Within r2SCAN+rVV10 with PBEsol's Born charges and ε∞, TiO₂:Ge (rutile, 5 Ge_Ti in 8 f.u.) (one quasi-random cell, stress-free, space group Immm, the ideal rutile cell's axes a ≤ b, single domain at 0 K and fixed strain) (remark: this method missed its lab check; undoped rutile TiO2 comes out much too soft) is found to have a large-signal ε_r (E ∥ b, ±1 MV/cm) of 37.4, a b-axis polarization induced by an electric field of 1 MV/cm of 3.22 μC cm⁻² and a W_st (1 MV/cm, E ∥ b) of 1.61 J/cm³.
anatase-type TiO₂ ((112)-oriented film under -2% biaxial strain, space group C2/c, axes of the ideal anatase cell with a ≤ b, single domain, 0 K, constant strain) was studied in r2SCAN+rVV10 with PBEsol's Born charges and ε∞ (remark: this method missed its lab check), where its out-of-plane dielectric constant between fields of ±1 MV/cm equals 54.6, its out-of-plane polarization change ΔP_⊥ under an applied field of 1 MV/cm equals 4.75 μC cm⁻² and its ESD (1 MV/cm, field normal to film) equals 2.37 J/cm³.